Computed values

Cs4ZnAs2 (R-3m) by DFT-PBEsol -> elastic constant C13 6.05 GPa, elastic constant C33 31.28 GPa, elastic constant C44 3.90 GPa, Poisson's ratio (Hill average) 0.302, longitudinal speed of sound in a polycrystal 2.293 km/s, transverse speed of sound in a polycrystal 1.220 km/s
Co2Ag3Cu (P3m1) by DFT-PBEsol -> elastic constant C13 90.56 GPa, elastic constant C33 231.1 GPa, elastic constant C44 37.75 GPa, largest spin moment on one atom 1.780 μB, Poisson's ratio (Hill average) 0.351, longitudinal speed of sound in a polycrystal 4.636 km/s